Computed values

With DFT-PBE, we obtain for W on the Ti site in ordered Zr₀.₅Ti₀.₅H (space group Pmmm) (on 1 of 8 sublattice sites) a density of states within about 0.4 eV of the Fermi level of 0.582 states/eV per atom.